Calculated properties

rutile tin dioxide [P42/mnm], Ag_Sn center, charge 0, spin 1/2, about C2h symmetry, nucleus: Sn with 6 O at 2.05 to 2.09 Å, 3.71 Å from the atom with the most spin, mean of 2 alike | DD-PBE0 on HSE06 geometries | local spin population from Voronoi analysis: 0.000 electrons
amorphous indium zinc oxide with an atomic In:Zn ratio of 1:2, O atom (bonded to 3 In; 2.86 Å from the defect) at an O vacancy holding two H (charge 0; as two H on metals; the missing O was bonded to 2 In and 2 Zn; nearest metals Zn at 1.9 Å, In at 2.4 Å, Zn at 2.6 Å, In at 2.8 Å and Zn at 3.0 Å) | r²SCAN (remark: not checked against measurements; a learned potential made the glass; with the core hole its sign may differ) | initial-state ΔBE(O 1s) vs. the O mean in the defect-free film: -0.51 eV | initial-state contribution to the O 1s binding energy shift, referenced to the same atom with no defect present: -0.03 eV
amorphous HfO2 with 6.7 OH/nm², band of the bend of OH bonded to two Hf (the 5th highest in wavenumber of 7 such; 2 modes per cell) at the reacting site after the step O-HfCl3* + H2O → O-HfCl2(OH)* + HCl (earlier: HfCl4 binds at O-H and loses Cl as HCl), 1.2 nm² cell | r2SCAN+rVV10 (remark: such values missed their lab check in r2SCAN+rVV10; one small patch, and a learned potential made the glass; the product may have lower forms) | intensity-weighted band centre (harmonic): 746 cm⁻¹ | harmonic frequency with H replaced by D: 595 cm⁻¹
bare TiN(100) surface, surface Ti atom (bonded to 5 N, and to C of the adsorbate; 0.1 Å below the adsorbate-free surface's top heavy atom) beside intact adsorbed CF2, coverage 0.86 per nm² | PBEsol ΔSCF on r2SCAN+rVV10 geometries (remark: its lab check passed, but had no case like this; its calibration, in a metal, may not carry over) | Ti 2p3/2 core-level binding energy (CLBE, Fermi-level reference, aligned to one measured peak): 454.79 eV
missing Si atom close to the SiO2/Si(111) heterointerface, 4.0 Å into the Si from interface 1, at a site bonded to 4 Si | HSE (remark: one site in one model; this method missed its lab check) | Fermi contact coupling of 29Si at the atom carrying the most spin, charge state -1: -411.8 MHz
amorphous SiO2 with 4.1 OH/nm², band of the N-C stretch of CH3 bonded to N (mixed with the N-C stretch of CH2 bonded to C and N; the higher in wavenumber of 2 such; one mode per cell) at the reacting site before the step (O)2Hf(NEtMe)2* + H2O → (O)2Hf(NEtMe)(OH)* + HNEtMe (earlier: Hf(NEtMe)4 binds at O-H and loses NEtMe as HNEtMe, then the grafted group loses NEtMe as HNEtMe to another O-H), 1.5 nm² cell | r2SCAN+rVV10 (remark: not checked against measurements; one small patch, and a learned potential made the glass) | IR intensity per cell with the field normal to the surface: 8.0 km/mol
Al(C2H5)2(dmap) adsorbed on Al-terminated NiAl(100), dmap: 1-dimethylamino-2-propoxide | detailed balance with unit sticking on r2SCAN+rVV10//rev-vdW-DF2 (remark: the same calculation in rev-vdW-DF2 missed its lab check on binding energies) | log10(kd/s⁻¹) for desorption at 200 °C: -6.7 | log10(kd/s⁻¹) for desorption at 300 °C: -2.2 | log10(kd/s⁻¹) for desorption at 400 °C: 1.0
isolated slab with 5 metal-atom layers built from bulk P42/nmc ZrO2 in the (101) orientation, indexed on a 3.6 × 3.6 × 5.2 Å cell, with 4 × (O replaced by 2 F) on each face per 45 Å² cell | PBEsol on r2SCAN+rVV10 geometries (remark: not checked against measurements; it may have no barrier to the lower form; only metastable) | surface energy (mean of both faces, relative to the crystal and free HF and H2O at 0 K): -0.8 J/m² | E_form referenced to monoclinic P21/c bulk and free molecular HF and H2O at 0 K: -158.8 meV per cation | magnitude of the vacuum potential step across the slab: 0.02 eV
acac* + NH3* → Hacac* + NH2* on Ir(100), Hacac: acetylacetone (enol), acac: acetylacetonate | optB88-vdW//rev-vdW-DF2 (remark: the same calculation in rev-vdW-DF2 missed its lab check) | ETS − EIS, with the reactants adsorbed separately as the initial state: 0.97 eV
MeOH adsorbed on Ge(110), with one H on each top Ge atom, coverage 0.74 per nm², intact | r2SCAN+rVV10 | q_ads (Bader, net): -0.01 e | adsorption-induced vacuum level shift: -0.08 eV
diamond cubic silicon, In_Si–O_i complex, net spin 0 μB at charge +1 and 1 μB at charge 0 | HSE | ΔQ (+1/0): 3.29 amu^½ Å | max. atomic displacement, +1/0: 0.26 Å
amorphous In-Ga-Zn oxide (In:Ga:Zn = 10:1:1), In atom (bonded to 6 O; 3.98 Å from the defect) at an O vacancy holding two H (charge +2; as one H on metal and a hydroxyl; the missing O was bonded to 2 In and 1 Ga; nearest metals Ga at 1.8 Å, In at 2.0 Å, In at 2.3 Å, In at 3.2 Å and In at 3.5 Å) | r²SCAN (remark: such values missed their lab check, which had only other elements; a learned potential made the glass) | ¹¹⁵In C_Q: -227 MHz | quadrupolar asymmetry parameter ηQ: 0.78
the aqueous conversion of [Pb(C6H4O2)(OH)]⁻ (trigonal pyramidal, singlet, ligand bound by 2 phenolic O) to [Pb(C6H4O2)(OH)(H2O)]⁻ (seesaw, singlet, ligand bound by 2 phenolic O), balanced by liquid water; ligand, in any protonation state: catecholate | ωB97M-V/SMD//B3LYP-D4 with 12 explicit outer waters and a learned potential's vibrations (remark: not checked against measurements; unsure by about 10 kJ/mol) | ΔG⦵ at 25 °C: 28.0 kJ mol⁻¹
In-vacancy defect near the Al2O3–In0.5Ga0.5As(001) (cation-terminated) interface, 3.3 Å into the In0.5Ga0.5As from interface 2, the lower cation-terminated (001) face of In0.5Ga0.5As against Al2O3, at a site bonded to 4 As | HSE (remark: one site in one model; the defect moves or rebonds away from this site; this method missed its lab check) | Fermi contact coupling of 75As at the atom carrying the most spin, charge state +2: 348.8 MHz
clean tantalum (110) surface, ordered monolayer of the amine C6H7N (R-NH2 → RNH2*, R = phenyl), 3.72 molecules per nm², 2 per cell | r2SCAN+rVV10 on rev-vdW-DF2 geometries (remark: not checked against measurements) | work function of the bare surface: 5.02 eV
α-quartz GeO2 [P3121], B on Ge's site, charge -1, C2 symmetry, local vibrational mode: the highest of 4, in a phonon gap | r²SCAN | kinetic energy distribution (KED) fraction for the B atom in the defect: 0.48 | normalized kinetic energy distribution (KED) weight in the mode for a neighboring O atom 1.47 Å away from the defect's B: 0.14 | normalized kinetic energy distribution (KED) weight in the mode for a neighboring O atom 1.48 Å away from the defect's B: 0.10 | fraction of the mode's kinetic energy on an O atom 1.49 Å from the defect's B (larger fraction of 2 such atoms): 0.06 | fraction of the mode's kinetic energy on an O atom 1.49 Å from the defect's B (smaller fraction of 2 such atoms): 0.06 | angle of the mode eigenvector to the crystallographic c axis at the defect's boron atom: 87 degrees
a 5-atom Mn cluster on β-Si3N4(10-10) with 4.5 NH2 and 4.5 NH per nm² | r2SCAN+rVV10 (remark: this method missed its lab check; reactions weren't searched for, so a lower one may exist) | ΔE (surface-bond-breaking vs lowest-energy intact configuration): 0.17 eV
amorphous In-Ga-Zn oxide (In:Ga:Zn = 2:3:1), Ga atom (neighbours O at 1.85, 1.87 and 1.88 Å; H at 1.55 Å; nearest metal Ga at 2.95 Å; 1.55 Å from the defect) at an O vacancy holding two H (charge 0; as two H on metals; the missing O was bonded to 1 In, 2 Ga and 1 Zn; nearest metals Ga at 2.0 Å, Ga at 2.2 Å, In at 2.3 Å, Zn at 2.8 Å and Ga at 3.4 Å) | LAK on r2SCAN geometries (remark: such values missed their lab check; a learned potential made the glass) | C_Q(⁷¹Ga): -19.4 MHz | quadrupolar asymmetry parameter ηQ: 0.74
wurtzite gallium nitride [P63mc], B_Ga–Fe_Ga complex, charge 0, spin 5/2, about C1 symmetry, nucleus: Fe with 4 N at 1.95 to 2.02 Å, part of the defect and with the most spin | HSE (remark: transition-metal guests' couplings missed their lab check; the orbital term is left out, and may be large) | ⁵⁷Fe isotropic HFC constant: -15.3 MHz | anisotropic ⁵⁷Fe hyperfine coupling constant b (A∥ = a + 2b): -0.16 MHz
a regular Si-N bond near the interface of Si3N4 on Si(001), 1.8 Å into the amorphous Si3N4 from interface 1, total charge 0, reaction: among the atoms of Si-N + H2, a step that breaks H-H and forms Si-H, Si-H and N-H | RPBE (remark: one path at one site in one model; a more direct path may be much lower; not checked against measurements) | relative energy of the transition state (zero: separated neutral site and H2 gas molecule): 2.07 eV
amorphous indium gallium zinc oxide with an atomic ratio of In:Ga:Zn = 3:2:1, In atom (bonded to 5 O; 2.50 Å from the defect) at interstitial H (charge -1; as a hydroxyl; nearest metals In at 2.4 Å, Zn at 2.4 Å, In at 2.5 Å, Ga at 2.6 Å and In at 3.1 Å) | HSE06 on r2SCAN geometries (remark: such values missed their lab check, which had only other elements; a learned potential made the glass; metals trap two of the electrons, and in HSE06 such forms are almost never as stable as charge +1) | ¹¹⁵In C_Q: 106 MHz
ZrN [Fm-3m], K migration by the vacancy mechanism, on Zr's site, paired with a vacancy of Zr | RPBE on r2SCAN geometries (remark: the same calculation in r2SCAN missed its lab check) | extrinsic diffusion activation energy (fixed vacancy concentration): 3.88 eV
bare Al(111), ordered monolayer of the phosphonic acid C12H24F3O3P (R-PO(OH)2 → RPO3H* + ½ H2, R = 12,12,12-trifluorododecyl), 4.84 molecules per nm², 1 per cell | r2SCAN+rVV10 on rev-vdW-DF2 geometries (remark: this kind of calculation missed its lab check; such changes were mostly too negative; a thicker slab binds a little more weakly) | work function shift ΔΦ on coating: -0.58 eV
m-ZrO2(010) with TiN(001) top and bottom electrodes and 5.5 additional O atoms per nm², N atom (bonded to 4 Ti at 1.94 to 2.29 Å and 1 La at 2.40 Å; bonded to the added La; 0.3 Å into the electrode from the electrode's outer plane) at La on Ti's site (0.6 Å outside the electrode's outer plane) in a stack | LAK ΔSCF on r2SCAN geometries (remark: atoms' shifts narrowly missed their lab check; one small model of the interface) | N 1s XPS peak position in binding energy (EF = 0, calibrated to one measured peak): 395.92 eV | ΔBE of N 1s (reference: mean line inside the electrode, defect absent): -1.20 eV
ruthenium [P63/mmc], defect pair of titanium and off-center chlorine, each replacing one ruthenium atom,, 96-site supercell, pair separation 3.50 Å, lattice-site separation 3.79 Å, 2 common host neighbors, Cl coordinated by 3 Ru | PBEsol on rescaled r2SCAN geometries (remark: the same calculation in r2SCAN missed its lab check on indium's pairs in Cu and Ag; may include binding to the vacancy beside Cl) | Eb (positive if bound): -0.038 eV
gaseous Rh(SiHCl2)(cod), cod: 1,5-cyclooctadiene | ωB97X-D3(BJ) | μ_tot: 3.97 D
gaseous RhBr(CO)3, name: bromotricarbonylrhodium | G0W0@ωB97X-D3(BJ)//ωB97X-D3(BJ) (remark: not checked against measurements) | ionisation energy of occupied level 1, counted from the highest, degenerate levels grouped: 9.1 eV | ionisation energy of occupied level 2, counted from the highest, degenerate levels grouped: 9.2 eV | ionisation energy of occupied level 3, counted from the highest, degenerate levels grouped: 9.4 eV | ionisation energy of occupied level 4, counted from the highest, degenerate levels grouped: 10.4 eV | ionisation energy of occupied level 5, counted from the highest, degenerate levels grouped: 10.8 eV | ionisation energy of occupied level 6, counted from the highest, degenerate levels grouped: 11.0 eV
gas-phase dissociative electron attachment e⁻ + PMe2(NiPr2) → PMe(NiPr2) + CH3⁻ | r2SCAN-D4//ωB97X-D3(BJ) (remark: not checked against measurements) | reaction threshold energy from thermochemistry at 0 K: 2.84 eV
first transition state in the aqueous cleavage of the Ge-Ge bond of GeH(OH)2-GeH3 (a cluster model of germanium) by HF2⁻ with NH4⁺, 3 further explicit waters, etchant at 1 mol/L, its parts already together, associative path; at this point: Ge-F forms | B3LYP-D4/C-PCM | Ge-Ge bond distance (bond to the leaving group): 2.425 Å | abs(ν_imag): 78 cm⁻¹ | germanium–fluorine separation along the forming bond: 2.461 Å | bond angle between the attacking and departing groups: 78 degrees
cyclo[CH2CH2CH2CH2CH2CH]* + * → cyclo[CH2CH2CH2CH2CHCH]* + H* over Pt(111) | r2SCAN+rVV10//rev-vdW-DF2 (remark: the same calculation in rev-vdW-DF2 missed its lab check) | forward activation barrier from the adsorbed reactant: 0.73 eV
amorphous In-Ga-Zn oxide (In:Ga:Zn = 3:1:1), Ga atom (with a share of the trapped electrons; neighbours O at 1.92, 1.94 and 2.04 Å; nearest metal In at 2.76 Å; 1.43 Å from the defect) at an O vacancy with one H 2.8 Å away (charge -1; as H on metal; the missing O was bonded to 3 In and 1 Ga; the metals nearest to the vacant site are Ga at 1.4 Å, In at 2.0 Å, In at 2.5 Å, In at 3.6 Å and Ga at 3.9 Å) | r2SCAN ΔSCF (remark: not checked against measurements; a learned potential made the glass; metals trap two of the electrons, and in HSE06 such forms are almost never as stable as charge +1; without the cell's charged background, about 0.2 eV higher per unit of positive charge) | Ga 2p core-level binding energy shift relative to the Ga average in the defect-free film: -0.05 eV
gaseous ScCl3(NMe3), name: trichloro(trimethylamine)scandium | ωB97X-D3(BJ) | Hirshfeld charge on Sc: 0.46 e | Hirshfeld atomic charge of each Cl: -0.27 e | sum of Hirshfeld atomic charges over the trimethylamine ligand: 0.35 e